First-principles data

Task: estimate the PBEsol ΔSCF on r2SCAN+rVV10 geometries result for a surface O atom (bonded to H and Si, and to Hf of the adsorbate; level with the adsorbate-free surface's top heavy atom) beside the adsorbed product of the step O-HfCl3* + H2O → O-HfCl2(OH)* + HCl (earlier: HfCl4 binds at O-H and loses Cl as HCl) on α-cristobalite SiO2 (101) with silanol number αOH = 4.9 nm⁻² (single silanols) (adsorbed at a surface density of 0.61 × 10¹⁴ per cm²) (remark: its lab check passed, but had no case like this; the product may have lower forms).
Answer: O 1s XPS binding energy referred to the vacuum level of the surface before adsorption and calibrated to a single measured peak 539.67 eV and O 1s CLS relative to the substrate component 1.73 eV

Task: estimate the r2SCAN ΔSCF on r2SCAN+rVV10 geometries result for a surface O atom (bonded to O and 2 Al; 2.3 Å below the adsorbate-free surface's top heavy atom) beside reacted F2 (split into 2 × F (on Al)) on non-crystalline Al2O3 carrying 7.2 OH per nm² of surface (adsorbed at a surface density of 0.90 × 10¹⁴ per cm²) (remark: its lab check passed, but had no case like this; one small patch, and a learned potential made the glass; the surface is metastable, as it has a lower form; other products may be lower; less sure, as electrons probably drifted into a level that the hole pulls down).
Answer: O 1s XPS binding energy referred to the vacuum level of the surface before adsorption and calibrated to a single measured peak 538.77 eV, O 1s CLS relative to the substrate component 2.74 eV and O 1s final-state shift vs. the substrate line 0.19 eV

Q: What does HSE06 ΔSCF on r2SCAN+rVV10 geometries give for an O atom (bonded to H and C, and to Hf of the surface; donating an H bond to O) of intact adsorbed MeOH on fluorinated (001) surface of monoclinic HfO2 with a bridging F coverage of 7.6 nm⁻² (adsorbed at a surface density of 0.95 × 10¹⁴ per cm²) (remark: its lab check passed, but had no case like this; one of several forms of this termination; the surface is metastable, as it has a lower form)?
A: The O 1s XPS binding energy referred to the vacuum level of the surface before adsorption and calibrated to a single measured peak is 539.43 eV and the O 1s CLS relative to the substrate component is 2.95 eV.

Task: estimate the r2SCAN ΔSCF on r2SCAN+rVV10 geometries result for an O atom (in CO2; bonded to C; accepting an H bond from O) of reacted CO2 (inserted into a surface Ge-Si bond) on Si0.5Ge0.5(100) with Si–OH and Ge–H on every dimer, alternating sides along the dimer row (adsorbed at a surface density of 0.82 × 10¹⁴ per cm²) (remark: one random arrangement of the alloy; other products may be lower; less sure, as electrons probably drifted into a level that the hole pulls down).
Answer: O 1s XPS binding energy referred to the vacuum level of the surface before adsorption and calibrated to a single measured peak 535.91 eV